Computed values

## BaPd₂Te₄ (space group P2₁/m, no. 11)
MACE-MPA-0 (machine-learned potential) results
volume per atom: 32.1 A^3/atom

## Sn₂Se (space group P6₃/mmc, no. 194)
optPBE-vdW results
volume per atom: 27.9 A^3/atom